Relaxed structures from a DFT study of the reaction Si-O + NH3 → Si-NH2 + H-O of one molecule with one Si-O bond in amorphous CaMgSi2O6

They can include metastable forms, forms that only their symmetry keeps from distorting, and reference structures, such as a clean host or a free molecule. Many lattices were held, and may come from another functional. Learned potentials proposed many of the starting structures, and made any amorphous part.

A cell of the film after the reaction (11 Ca, 3 H, 11 Mg, 1 N, 66 O and 22 Si atoms), relaxed in r2SCAN+rVV10:
114
Lattice="10.9165 -0.1221 -0.0619 -0.1246 11.3665 -0.1936 -0.0607 -0.1931 11.0046" pbc="T T T"
O 1.753 9.982 -0.077
Mg 10.245 2.559 -0.003
O 8.23 8.37 0.194
Ca 9.79 10.203 0.29
O 9.095 5.766 0.535
Mg 2.832 8.285 0.556
O 3.486 0.826 0.778
O 9.02 1.313 0.928
Si 7.437 1.09 1.021
Ca 2.417 2.84 0.989
Si 2.568 10.846 1.01
O 4.517 3.766 1.158
Si 8.511 7.103 1.177
Ca 6.016 8.803 1.25
Ca 0.361 5.894 1.514
O 3.76 9.844 1.502
O 4.236 7.02 1.576
O 6.964 11.079 1.61
O 6.558 2.179 1.853
O 10.859 3.486 1.852
O 7.218 7.025 2.097
O 9.879 7.45 2.119
O 1.807 7.625 2.069
Si 5.542 3.384 2.287
O 1.498 11.128 2.287
Ca 5.005 0.296 2.724
Si 3.114 6.909 2.748
O 9.788 9.991 2.716
O 6.479 4.537 2.936
O 2.705 5.435 3.225
O 2.1 2.2 3.282
Si 10.312 3.025 3.316
Si 9.993 8.529 3.318
O 10.511 1.359 3.42
Si 1.172 0.935 3.597
O 4.758 2.632 3.558
O 8.705 3.232 3.562
O 5.968 9.019 3.557
Ca 8.456 0.168 3.707
Mg 6.972 7.153 3.977
O 3.594 7.922 4.05
Mg 1.874 9.668 4.014
O 3.664 10.536 4.147
Mg 2.171 3.913 4.235
Si 7.526 4.202 4.158
O 8.724 8.146 4.314
O 0.384 8.41 4.311
Si 4.621 9.254 4.377
O 6.316 0.804 4.614
O 0.18 3.8 4.642
O 8.002 5.568 4.833
H 4.545 7 4.879
O 1.232 0.165 5.014
Si 5.516 2.181 4.972
O 6.616 3.356 5.22
O 5.399 6.765 5.354
O 8.328 10.329 5.648
Si 8.71 8.78 5.825
O 1.157 6.516 5.881
O 2.021 9.202 6.005
N 5.209 9.596 5.995
O 4.435 1.909 6.121
O 2.457 4.168 6.156
Si 0.814 8.161 6.155
Mg 6.856 -0.008 6.324
H 5.982 8.983 6.269
O 8.543 1.486 6.363
O 10.227 8.76 6.418
Ca 2.996 -0.117 6.608
Ca 10.419 0.083 6.665
Mg 0.068 3.715 6.653
O 7.733 7.86 6.682
Si 2.144 5.621 6.82
Mg 8.282 5.862 6.783
H 4.547 9.505 6.773
Si 5.143 6.585 6.971
O 3.562 6.312 7.134
O 9.101 3.999 7.274
O 6.263 5.452 7.309
Mg 3.527 3.002 7.45
Si 8.306 2.588 7.5
O 0.57 2.152 7.628
O 6.738 2.953 7.827
O 0.959 7.818 7.904
O 5.407 7.788 8.027
O 1.28 5.025 8.111
O 0.951 11.155 8.098
O 6.54 0.147 8.189
Si 6.084 4.265 8.5
O 9.348 6.523 8.455
O 3.505 9.756 8.492
O 2.969 1.502 8.582
O 4.512 4.091 8.73
Si 1.337 1.32 8.816
O 8.681 1.812 8.947
Si 10.671 7.352 8.937
Ca 7.682 8.574 9.038
Mg 1.469 9.535 8.975
Si 4.455 8.596 9.153
Si 7.685 0.502 9.266
O 8.482 10.632 9.441
O 10.4 8.78 9.553
Ca 4.65 0.244 9.728
Si 0.933 4.965 9.73
Mg 8.823 5.025 9.738
O 6.869 4.853 9.756
O 10.507 3.983 9.896
O 3.609 7.476 9.933
O 5.586 9.335 10.041
O 0.543 6.531 10.125
O 0.892 1.614 10.353
O 6.715 0.977 10.533
O 2.099 4.595 10.759
Ca 4.35 5.339 10.793

A cell of the film after the gas was taken out (11 Ca, 11 Mg, 66 O and 22 Si atoms), relaxed in r2SCAN+rVV10:
110
Lattice="10.9165 -0.1221 -0.0619 -0.1246 11.3665 -0.1936 -0.0607 -0.1931 11.0046" pbc="T T T"
Mg 10.22 2.48 0.028
O 1.697 9.954 0.004
O 8.195 8.332 0.162
Ca 9.769 10.176 0.232
O 9 5.707 0.436
Mg 2.734 8.196 0.497
O 3.476 0.734 0.873
O 9.043 1.097 0.918
Si 7.441 0.959 1.033
O 4.609 3.601 1.039
Ca 2.449 2.818 1.078
Si 8.463 7.042 1.12
Ca 5.92 8.63 1.134
Si 2.556 10.765 1.103
Ca 0.207 5.708 1.423
O 4.159 6.859 1.48
O 3.678 9.694 1.617
O 6.917 10.976 1.643
O 6.757 2.17 1.837
O 1.665 7.331 1.831
O 10.765 3.339 1.908
O 7.164 6.921 2.027
O 9.806 7.319 2.118
Si 5.588 3.228 2.218
O 1.583 11.026 2.458
Si 2.959 6.664 2.557
O 9.828 9.898 2.593
Ca 4.943 11.231 2.811
O 6.413 4.447 2.92
O 2.583 5.16 2.976
O 2.072 2.155 3.333
Si 10.028 8.456 3.253
O 4.805 2.399 3.445
Si 10.277 2.93 3.406
O 5.879 8.852 3.403
Ca 8.509 0.024 3.606
O 10.52 1.258 3.578
Si 1.215 0.866 3.706
O 8.68 3.187 3.653
O 3.291 7.732 3.81
Mg 7.016 7.161 3.906
Mg 2.004 9.545 4.126
Si 7.453 4.157 4.152
Mg 2.105 3.862 4.261
O 8.729 8.179 4.279
O 0.41 8.377 4.254
Si 4.591 8.593 4.317
O 6.377 0.73 4.69
O 0.147 3.737 4.715
O 3.975 10.055 4.657
O 7.885 5.552 4.819
Si 5.485 2.089 4.929
O 1.38 0.116 5.122
O 6.529 3.305 5.194
O 5.289 7.497 5.377
O 8.411 10.38 5.604
Si 8.735 8.811 5.798
O 1.075 6.454 5.881
O 4.371 1.832 6.045
O 2.533 4.207 6.123
O 2.018 9.096 6.065
Si 0.794 8.096 6.189
Mg 7.178 0.252 6.372
O 10.248 8.759 6.385
O 8.637 1.594 6.486
Ca 10.521 0.114 6.641
Ca 2.981 11.063 6.577
Mg 0.033 3.741 6.723
O 7.771 7.912 6.675
Si 2.149 5.629 6.805
Mg 8.222 5.942 6.763
Si 5.037 6.889 6.86
O 6.081 5.635 7.061
O 3.496 6.462 7.07
Mg 3.512 2.957 7.39
O 9.095 4.097 7.388
Si 8.287 2.695 7.598
O 0.571 2.176 7.683
O 6.716 3.123 7.747
O 0.944 7.773 7.917
O 5.359 8.032 7.951
O 6.496 0.249 8.135
O 1.278 4.984 8.081
O 0.946 11.164 8.134
Si 5.992 4.467 8.293
O 9.323 6.552 8.436
O 2.975 1.521 8.62
O 4.455 4.171 8.59
O 3.421 9.853 8.592
Si 1.347 1.327 8.856
Si 10.662 7.316 8.944
Ca 7.639 8.558 8.991
Mg 1.41 9.542 9.032
O 8.553 1.919 9.06
Si 4.43 8.704 9.156
Si 7.639 0.508 9.25
O 8.485 10.639 9.279
O 6.804 5.125 9.504
Mg 8.794 4.999 9.62
O 10.419 8.749 9.562
Si 0.938 4.901 9.706
Ca 4.587 0.307 9.844
O 10.5 3.944 9.929
O 3.66 7.514 9.915
O 0.534 6.465 10.098
O 5.562 9.43 10.054
O 0.895 1.586 10.397
O 6.697 0.859 10.563
O 2.116 4.5 10.703
Ca 4.344 5.246 10.717
